Simulation summary

conversion of Al(CH3)* + H* to Al* + CH4* over the tungsten (110) surface by RPBE//rev-vdW-DF2 (remark: this method puts whole depositions too far uphill) => surface reaction energy ΔE, each adsorbate in its own cell 0.78 eV
C40 VSi2(0001) / 7 atomic planes of Ta-terminated rock-salt TaN(111) / C40 VSi2(0001) junction, bottom-up layer order, 3:7:3 surface meshes in the common cell, largest strain 3.1%, in-plane misorientation of close-packed rows 18° between layers 1 and 2 and 18° between layers 2 and 3 by r2SCAN (remark: an idealized interface) => vertical distance between the facing atomic planes of TaN and the VSi2 below it 2.25 Å, shortest interfacial Si-N distance, bottom VSi2 to TaN 3.56 Å, shortest interfacial Si-Ta distance, bottom VSi2 to TaN 2.46 Å, shortest interfacial V-N distance, bottom VSi2 to TaN 3.68 Å, shortest interfacial V-Ta distance, bottom VSi2 to TaN 2.58 Å
orthorhombic germanium selenide, C interstitial (C_i) by r2SCAN+rVV10 with HSE06 band edges (remark: a charge may not be stable; a lower state may be missing) => most positive thermodynamically stable charge state 2 e
atomic Cu adsorbed on Al-terminated θ-CuAl2(001) precovered with 10.9 Al per nm², in-plane cell area 1.46 nm² by optB88-vdW//rev-vdW-DF2 (remark: the same calculation in rev-vdW-DF2 missed its lab check on clean surfaces; the surface itself rearranges) => change in adsorption energy relative to the clean surface (positive = weaker binding) -0.72 eV
process e⁻ + Ti(NH2)4 → Ti(NH2)3 + NH2⁻ (dissociative attachment, gas phase) by PBE0-D3(BJ)//ωB97X-D3(BJ) (remark: not checked against measurements) => thermochemical threshold E_th(0 K) 2.98 eV
transition state in the aqueous cleavage of the W-O bond of WO2(OH)-OWO2OH (a cluster model of WO3) by OH⁻, 6 further explicit waters, etchant at 1 mol/L, hydrolysis; at this point: W-O breaks by ωB97M-V/SMD//B3LYP-D4 => bond order (Wiberg) of the W–O linkage to the departing fragment 0.07, IAO atomic charge at the W centre 2.08 e, net atomic charge of the leaving O from IAO population analysis -0.83 e
Si(111), with one H on each top Si atom, etch step (*Si)3Si• + HBr(g) → (*Si)3SiBr + H(g) (the dangling bond taking Br from HBr), 1.15 nm² cell by transition-state theory on r2SCAN+rVV10 (remark: this method missed its lab check on barriers; semilocal DFT tends to lower or remove radicals' barriers) => log₁₀[r(1 Torr, 25 °C)/s⁻¹] for reaction from the gas phase (r per free site) 1.7, log₁₀[r(1 Torr, 250 °C)/s⁻¹] for reaction from the gas phase (r per free site) 2.7, log₁₀[r(1 Torr, 600 °C)/s⁻¹] for reaction from the gas phase (r per free site) 3.4, log10 k (k in s⁻¹, reaction from the adsorbed state, 25 °C) 6.0, log10 k (k in s⁻¹, reaction from the adsorbed state, 250 °C) 9.4, log10 k (k in s⁻¹, reaction from the adsorbed state, 600 °C) 11.2
MgO/CaO superlattice (rock salt, (110) orientation), alternating layers 1 and 1 cation planes thick, mechanically free by HSE06 on r2SCAN+rVV10 geometries (remark: not checked against measurements) => energy relative to 0.5 rock-salt MgO + 0.5 rock-salt CaO 346.4 meV per formula unit